Calculated properties

crystal & symmetry & system & theory & result \\
\hline
GePN₃ & P2₁ & - & r2SCAN & density 4.05 g/cm³; cohesive energy 4.60 eV/atom \\
Mg₅Pt₂Sn & R3̄m & - & r2SCAN & volume 18.3 Å³/atom \\
CsMgAsO₄·6H₂O & F4̄3m & - & r2SCAN+rVV10 & magnetic moment 0.00 μB/atom \\
Li2Y3CuGe3 & R3m & - & r2SCAN & density 5.19 g/cm³; cohesive energy 4.19 eV/atom; states at Fermi level 0.132 per eV per atom \\
InF₃ (indium(III) fluoride) & Fd3̄m & - & PBE & magnetic moment 0.00 μB/atom \\
Li₈ON₂ & R3̄m & - & HSE06 & computed band gap 3.34 eV \\
MnBO₃ & P2₁/c & - & r2SCAN+U & formation energy -2.34 eV/atom \\
YZnAsTe & P3m1 & - & r2SCAN+rVV10 & bulk modulus 63 GPa \\
YCo₂B₆ & Immm & - & r2SCAN & bulk modulus 241 GPa \\
ScCrO₂(OH)₂ & Fdd2 & - & HSE06 & magnetic moment 0.00 μB/atom \\
CeRuB2 & Pnma & - & r2SCAN & magnetic moment 0.00 μB/atom \\
Sr₂FeH₆ & Fm3̄m & gap: G0W0, wavelength: 589, thickness: 500 & an independent-particle absorption spectrum (r2SCAN, shifted to G0W0's gap) & computed height of the onset of absorption above the band gap 0.46 eV; spread of the onset of absorption between polarisations 0.00 eV \\